Calculated properties

At the PBEsol level, the coincidence interface of W(001) with TiN(001) (matched at 8:9 surface cells, rotated by 45°, TiN strained by -0.2% and -0.2%) (remark: not checked against measurements; an idealized interface; a lower structure may exist) shows a work of separation on the W side of the interface, with the W interfacial layer left behind of 5.76 J/m^2.